bare Ru(0001) surface versus a methylated amorphous SiO$_2$ surface used to model SiOCH, with 2.8 Si-CH$_3$ and 1.4 OH per nm², initial uptake of (2,4-dimethylpentadienyl)(ethylcyclopentadienyl)ruthenium after the inhibitor bis(dimethylamino)dimethylsilane (100 Pa; a layer with a one-molecule gap in each cell wherever it stays, which leaves SiOCH with none), precursor partial pressure 10 Pa | transition-state theory on optB88-vdW//r2SCAN+rVV10 (no better than guessing on published processes) (remark: r2SCAN+rVV10 missed its lab check on sticking probabilities; first steps on ideal surfaces, not a film's selectivity; one patch of a glass that a learned potential made; the limits are for a further step that takes 1 s or no time; the slab may have a lower form; this approach missed its lab check on selectivity; uptake on Ru(0001) may be too high; uptake on SiOCH may be too low) | log10 uptake-rate ratio, Ru(0001) over SiOCH, at 150 °C (lower bound): 7.4 | upper bound for the uptake rate on Ru(0001) relative to that on SiOCH, as log10, at 150 °C: 8.9